Calculated properties

Within PBEsol+D3, Mg5SeTe4 (I-4m2, no. 119) (biaxially strained by -1% in the (001) plane) is found to have a calculated energy band gap of 2.35 eV.

Within PET-MAD-S 1.6 (machine-learned potential), MgScTi (P3m1, no. 156) is found to have a bulk modulus K of 54 GPa.

BrCl3I8 (P1, no. 1) (biaxially strained by -2.25% in the (100) plane) was studied in r2SCAN+D3(BJ), where its V/N equals 39.4 Å^3/atom.

Al2As2GaInSb2 (Pm, no. 6) was studied in DFT (LDA), where its V/N equals 26.4 Å^3/atom.